step in which surface-bound Al(N(CH₃)₂)2 and TiI₄ react to leave Al(N(CH₃)₂)2I and TiI₃ bound to the aluminum-terminated (110) face of gamma-TiAl
functional: harmonic transition-state theory on optB88-vdW//rev-vdW-DF2
remark: the same calculation in rev-vdW-DF2 missed its lab check on barriers; the program warned about an electronic state; close to its periodic image, so may depend on the cell's size
log₁₀(k_−1/s⁻¹), reverse step, per site with θ = 1 for each reacting adsorbate, T = 300 °C: 1.0

α-cristobalite SiO₂(101) with 4.9 single Si-OH groups per nm², reaction Ta-O-H* + HfCl4 → Ta-O-HfCl3* + HCl (next cycle's ligand exchange; following O-H* + TaCl5 → O-TaCl4* + HCl and then O-TaCl4* + H2O → O-TaCl3(OH)* + HCl and then O-TaCl3(OH)* + H2O → O-TaCl2(OH)2* + HCl and then O-TaCl2(OH)2* + H2O → O-TaCl(OH)3* + HCl and then O-TaCl(OH)3* + H2O → O-Ta(OH)4* + HCl; the grafted Ta is bonded to one O and one OH of the surface), in-plane supercell area 1.63 nm²
functional: r2SCAN+rVV10
new Hf-O bond length in the product: 2.07 Å

Zn + La system (two neutral atoms in free space), lowest electronic state found, relative to the separated-atom limit
functional: scalar-relativistic Hartree-Fock
remark: not checked against measurements
E_int at R = 0.3 Å: 9999.5 eV
E_int at R = 0.35 Å: 6750.2 eV
E_int at R = 0.4 Å: 4700.9 eV
E_int at R = 0.45 Å: 3290.8 eV
E_int at R = 0.5 Å: 2366.9 eV
E_int at R = 0.6 Å: 1320.4 eV

hexagonal wurtzite Al₀.₇₅Sc₀.₂₅N having Zn on 18.8% of its cation sites and compensating vacancies on 6.25% of its N sites, zero stress, one Al₂₇Sc₁₂Zn₉N₄₅ SQS supercell, coherent switching path through the planar layered-hexagonal structure
functional: r2SCAN+rVV10
remark: not checked against measurements
polarisation switching barrier: 62.2 meV per formula unit
energy of the switched state relative to the initial state, with the dopant sites unchanged: -6.7 meV per formula unit

RuAl (Pm-3m), freestanding 0.78 nm (111) film, 9 atomic layers, Al-terminated on both sides, ordered O adlayer of 6.5 atoms/nm² on the top surface, T = 300 K, transport along [1-21]
functional: PBEsol on rescaled r2SCAN geometries
remark: not checked against measurements
ballistic-limit G/W: 5.48 G₀/nm
area-normalized ballistic conductance: 0.549 ×10¹⁵ S/m²
ballistic conductance per area normalized to the bulk value: 0.400
conductivity normalised by its bulk value at the same constant τ: 0.216
ballistic conductance normalised by that of the bare film for the same transport direction: 1.03

dissociation of adsorbed CH₃NH into adsorbed CH₂NH and H on the N/Ti-terminated TiN(100) surface
functional: optB88-vdW//rev-vdW-DF2
remark: not checked against measurements
reaction energy relative to isolated adsorbed species, without coadsorbate interactions: 1.04 eV

interstitial F in amorphous In-Ga oxide (In:Ga = 1:5), charge -1, as a fluoride ion, with F bonded to Ga at 1.99 Å, In at 2.20 Å
functional: DFT (r2SCAN)
remark: a learned potential made the glass
highest harmonic wavenumber of the defect with the host atoms frozen: 350 1/cm
Bader charge on that F atom: -0.79 e

Zn₂SnO₄ (P4₁22), C on the Zn site (CZn), substitutional site 4a, coordination number 6 with O ligands, mean bond length at the site 2.13 Å
functional: DFT (r2SCAN)
remark: this charge state isn't settled
d_min(C–O), q = +1: 1.27 Å
Δr(C) from the lattice site, q = +1: 1.14 Å